trigonal Cu1 Ga1 O1 S1 (11-20) [P3m1], slab thickness = 6.9 Å
functional: GGA-PBEsol
remark: doubtful
vacuum work function: 5.09 eV

rhombohedral Cd2 S3 Te2 Zn3 (11-20) [R3m], slab thickness = 4.1 Å
functional: GGA-PBEsol
surface energy γ: 0.20 J/m²